DFT results

- reactant complex of the gas-phase ligand exchange ScCp2Cl + BH3 → ScHCp2 + BH2Cl, singlet: ωB97M-V//ωB97X-D3(BJ) (remark: not checked against measurements) relative enthalpy ΔH at 298 K (isolated reactants taken as zero) -61.8 kJ mol⁻¹